Computed values

Q: What does DFT-PBEsol give for gamma′-Fe3NiN?
A: The formation energy from the elements is -0.13 eV per atom.

Task: estimate the LAK result for ZrSn3S4Se4 (space group P3m1) (remark: doubtful: it includes the strain energy of another functional's geometry).
Answer: formation energy from the elements -0.68 eV per atom

Task: estimate the DFT-PBEsol result for Co4NiSi10 (space group C2/m) (remark: doubtful: it includes the strain energy of another functional's geometry).
Answer: formation energy from the elements -0.57 eV per atom

Q: What does DFT-PBE give for MoReC2Se2 (space group P2/m) (remark: doubtful: it includes the strain energy of another functional's geometry)?
A: The formation energy from the elements is 0.65 eV per atom.

Task: estimate the vdW-DF2 result for ScIn2AlO6 (space group R3) (remark: doubtful: it includes the strain energy of another functional's geometry).
Answer: formation energy from the elements -2.62 eV per atom

Task: estimate the SevenNet-0 (machine-learned potential) result for Au2In6Pb (space group P-3m1).
Answer: formation energy from the elements -0.14 eV per atom

Q: What does DFT-PBEsol give for a sheet of ZrMo2O8?
A: The formation energy from the elements is -2.40 eV per atom.

Q: What does DFT-PBE give for NbMoO4 (space group Cmmm)?
A: The formation energy from the elements is -2.20 eV per atom.

Task: estimate the MACE-MPA-0 (machine-learned potential) result for Ca2RuTaO6 (space group I4/m).
Answer: formation energy from the elements -2.60 eV per atom

Q: What does DFT-PBEsol give for TeMoO6 (space group P6/mmm)?
A: The formation energy from the elements is -1.42 eV per atom.

Q: What does PBE+U give for CdNi2O4 (space group I4_1/amd)?
A: The formation energy from the elements is -1.10 eV per atom.

Q: What does DFT (LDA) give for NiCu2Zn (space group P4/mmm)?
A: The formation energy from the elements is -0.14 eV per atom.

Q: What does DFT-PBEsol give for CoGe (space group P63/mmc)?
A: The formation energy from the elements is 0.23 eV per atom.

Q: What does DFT-r2SCAN give for NbMo3C2N2 (space group Pmm2) (remark: doubtful: it includes the strain energy of another functional's geometry)?
A: The formation energy from the elements is -0.60 eV per atom.

Q: What does DFT-PBEsol give for TaHf2NbGe4 (space group Pmmm)?
A: The formation energy from the elements is -0.35 eV per atom.

In experiments on BaH2 (Pnma), the formation enthalpy is -41 kcal/mol, or -0.593 eV/atom (298 K).
Q: What does DFT-r2SCAN give for BaH2 (space group Fm-3m)?
A: The formation energy from the elements is -0.60 eV per atom.